formula & functional & remark & result \\
\hline
Sn$_{19.8}$In$_{12}$Si$_{3.5}$O$_{64.7}$ glass & DFT-r2SCAN & a learned potential made the glass & low-frequency dielectric constant 13.6 \\
Al$_{14.3}$Hf$_{12.4}$La$_{10.9}$O$_{62.5}$ glass & r2SCAN with HSE06's shift & a learned potential made the glass & theoretical optical band gap (Tauc) 5.84 eV; refractive index at 633 nm 1.938 \\
germanium-arsenic-selenium glass (39 at.% Ge, 24 at.% As and 37 at.% Se) & r2SCAN with HSE06's shift & a learned potential made the glass; this method failed a lab check: Tauc gap, between like materials & theoretical optical band gap (Tauc) 0.661 eV \\
Al$_{23.7}$Si$_{11.5}$P$_{1.8}$O$_{63}$ glass & r2SCAN with HSE06's shift & a learned potential made the glass & theoretical optical band gap (Tauc) 6.17 eV; refractive index at 633 nm 1.582 \\
Hf$_{20.7}$Zr$_{9.3}$Si$_{3.3}$O$_{66.7}$ glass & DFT-r2SCAN & a learned potential made the glass & low-frequency dielectric constant 17.9 \\
Si$_{20.9}$P$_{7.8}$Zn$_{5.1}$O$_{66.3}$ glass & r2SCAN with HSE06's shift & a learned potential made the glass & theoretical optical band gap (Tauc) 5.96 eV; refractive index at 633 nm 1.508 \\
amorphous Hf37La31Al25Ba7 oxide & r2SCAN+rVV10 & a learned potential made the glass & mass density 6.768 g cm⁻³; modulus of elasticity 103 GPa; mean cationic coordination number ⟨CN⟩ 6.10; mean bond distance 2.256 Å; formation energy -3.60 eV per atom \\
antimony-tellurium-sulfur glass (40 at.% Sb, 45 at.% Te and 15 at.% S) & r2SCAN with HSE06's shift & a learned potential made the glass & refractive index at 1550 nm 4.734 \\
arsenic-antimony-selenium glass (37 at.% As, 13 at.% Sb and 50 at.% Se) & r2SCAN+rVV10 & a learned potential made the glass & mass density 4.683 g cm⁻³; modulus of elasticity 16.1 GPa; mean coordination number 2.52; mean bond distance 2.504 Å; formation energy -0.0534 eV per atom \\
In$_{23}$Hf$_{11.2}$Sn$_{3}$O$_{62.8}$ glass & r2SCAN with HSE06's shift & a learned potential made the glass & refractive index at 633 nm 2.072 \\
Si$_{11.6}$Zr$_{9}$Al$_{8.6}$Ba$_{8.3}$O$_{62.5}$ glass & r2SCAN+rVV10 & a learned potential made the glass & mass density 4.027 g cm⁻³; modulus of elasticity 76.5 GPa; mean cationic coordination number ⟨CN⟩ 5.39; mean bond distance 2.181 Å; formation energy -3.30 eV per atom \\
Sn$_{18.8}$Ga$_{10.1}$In$_{7.2}$O$_{63.8}$ glass & r2SCAN with HSE06's shift & a learned potential made the glass & refractive index at 633 nm 2.050 \\
amorphous Co81Ta19 & DFT-r2SCAN & a learned potential made the glass & mass density 11.21 g cm⁻³; mean coordination number 12.5; mean bond distance 2.589 Å; formation energy 0.0632 eV per atom \\
germanium-arsenic-tellurium glass (32 at.% Ge, 25 at.% As and 43 at.% Te) & DFT-r2SCAN & a learned potential made the glass & low-frequency dielectric constant 23.1 \\
La$_{27.2}$Hf$_{11.7}$O$_{55}$N$_{6.1}$ glass & r2SCAN+rVV10 & a learned potential made the glass & mass density 7.112 g cm⁻³; modulus of elasticity 85.3 GPa; mean cationic coordination number ⟨CN⟩ 6.28; mean bond distance 2.369 Å; formation energy -3.49 eV per atom \\
Ti$_{19.9}$Al$_{5.5}$Zr$_{5.5}$Ge$_{3.4}$O$_{65.8}$ glass & r2SCAN with HSE06's shift & a learned potential made the glass & theoretical optical band gap (Tauc) 4.20 eV; refractive index at 633 nm 2.211 \\